Simulation summary

At the r²SCAN+rVV10 level, the etch step (*Ge)(*GeH)2GeH + HCl(g) → (*Ge)(*GeH)2GeCl + H2(g) (HCl replacing H) on (110) surface of germanium with every outermost atom terminated by a single hydrogen atom (cell area 1.36 nm²) shows a Ge-Cl distance at the transition state (a bond that the reaction forms) of 2.89 Å, a H-H distance at the transition state (a bond that the reaction forms) of 0.87 Å, a chlorine–hydrogen separation in the transition state for the bond that breaks of 1.77 Å, a germanium–hydrogen separation in the transition state for the bond that breaks of 1.91 Å and a ν$_{imag}$(TS) (lower bound) of 795 cm^-1.
At the r²SCAN+rVV10 level, the etch step (*Ge)(*Si)GeCl2 + HCl(g) → (*Si)GeCl3 + *GeH (HCl breaking the Ge-Ge back bond; once the site has reacted with 1 Cl2) on Cl-covered Si$_{0.5}$Ge$_{0.5}$(100) surface (2×1, 1 Cl on each dimer atom) (at the Ge that starts bonded to Cl at 2.18, Cl at 2.27, Si at 2.44 and Ge at 2.52 Å, whose 2.52 Å bond breaks, 1.22 nm² cell) (remark: includes the strain of a crowded layer; one random arrangement of the alloy) shows a Ge-Cl distance at the transition state (a bond that the reaction forms) of 2.57 Å, a Ge-H distance at the transition state (a bond that the reaction forms) of 2.58 Å, a chlorine–hydrogen separation in the transition state for the bond that breaks of 1.31 Å, a TS bond distance of the Ge–Ge bond cleaved in the reaction of 3.62 Å and a ν$_{imag}$(TS) (lower bound) of 224 cm^-1.
According to r²SCAN+rVV10, the etch step (*Si)2GeCl2 + HCl(g) → (*Si)GeCl3 + *SiH (HCl breaking the Ge-Si back bond; once the site has reacted with 1 Cl2; Ge in place of the reacting Si atom) on Si(100)-(2×1), with one Cl on each dimer atom (1.18 nm² cell) (remark: includes the strain of a crowded layer) has an interatomic Ge-Cl distance in the activated complex (bond made by the reaction) of 2.53 Å, an interatomic Si-H distance in the activated complex (bond made by the reaction) of 2.04 Å, a chlorine-hydrogen distance in the transition-state geometry, for the bond that breaks of 1.41 Å, a germanium-silicon distance in the transition-state geometry, for the bond that breaks of 3.20 Å and a lower bound on ν‡, the imaginary frequency at the saddle point of 372 cm^-1.